orthorhombic Sr3TeSe2 (Immm), hole carriers | r2SCAN with spin–orbit coupling | peak thermoelectric power factor per relaxation time at 300 K for a thermopower magnitude of 100 μV/K or more: 4.0 ×10¹⁰ W/(m K² s)
orthorhombic CuGd2KS4 (Cmcm) | r²SCAN | maximum phonon frequency: 328 cm⁻¹ | highest zone-center longitudinal optical phonon frequency: 327 cm⁻¹ | centroid of the phonon DOS: 171 cm⁻¹ | Debye temperature θD from the average phonon frequency: 328 K | max. phononic bandgap width: 29 cm⁻¹ | zero-point energy: 31.8 meV/atom